- Ag<sub>4</sub>CdP<sub>12</sub> (P2<sub>1</sub>/c, No. 14): r²SCAN clamped-ion permittivity ε<sub>∞</sub> computed with the r2SCAN functional 12.14
- Sr<sub>2</sub>Rh<sub>5</sub>B<sub>4</sub> (Cmmm, No. 65): PBEsol magnetic moment per atom 0.00 μ_B/atom
- Co3Se4 (C2/m): r2SCAN+rVV10 intraband plasma frequency for a-axis polarisation 0.93 eV, ω<sub>p</sub>,b 0.70 eV, intraband plasma frequency for c-axis polarisation 0.86 eV, highest Drude plasma frequency along any direction 0.94 eV
- BaSrMg<sub>2</sub>Zn<sub>2</sub>P<sub>4</sub> (P-3m1, No. 164): HSE06 (remark: with a line 85% as strong at 326 cm⁻¹) HSE06 frequency of the most intense IR mode 219 cm^-1
- Ni2(AsO4)F (Cc), temperature: 300: HSE06 (remark: without scattering by spins) maximum directional lattice thermal conductivity κ<sub>lat</sub> at T = 300 K (BTE with HSE06 force constants) 4.61 W/m-K, direction-averaged LTC in the isotopically pure limit at 300 K (phonon BTE at the HSE06 level) 4.39 W/m-K, phonon thermal conductivity along a at 300 K from the BTE with HSE06 force constants 4.01 W/m-K, κ<sub>lat</sub> along the b axis at 300 K from the phonon Boltzmann equation in HSE06 4.61 W/m-K, c-axis κ<sub>l</sub> at T = 300 K obtained by solving the BTE at the HSE06 level 4.23 W/m-K
- Mg3Ga2Te4 (I41/amd): r2SCAN+rVV10 with independent particles and HSE06's gap, at long wavelengths independent-particle birefringence Δn in the long-wavelength limit 0.225, long-wavelength refractive index (IPA) 2.71
- Sc<sub>3</sub>SiB<sub>5</sub> (Amm2, No. 38): r²SCAN phonon-limited resistivity at 300 K along the most conductive direction (r2SCAN, with any spin-orbit correction) 9.73 μΩ-cm
- Ca<sub>3</sub>YO<sub>4</sub> (Pm-3m, No. 221): r2SCAN, from the optical spectrum Drude plasma energy ħω_p 4.13 eV
- Fe<sub>2</sub>Cr<sub>3</sub>O<sub>12</sub> (Pbcn, No. 60): Boltzmann equation in r2SCAN+U relative contribution of phonon coherences to the lattice thermal conductivity at 300 K (BTE, r2SCAN+U) 15.00 %, mean relative phonon linewidth at 300 K (BTE, r2SCAN+U) 2.00 %
- Hg<sub>2</sub>Ni<sub>3</sub>TeO<sub>8</sub> (R-3m, No. 166): Boltzmann equation in r2SCAN+U off-diagonal share of the phonon thermal conductivity at 300 K (Hubbard-corrected r2SCAN) 11 %, mean phonon Γ/ω (r2SCAN+U, 300 K) 3.3 %
- ZnGaSnAs3 (P2221): HSE06 computed smallest direct gap 0.90 eV
- Cu<sub>2</sub>Ag<sub>2</sub>Sn (R-3m, No. 166): r2SCAN+rVV10 bulk elastic modulus 117 GPa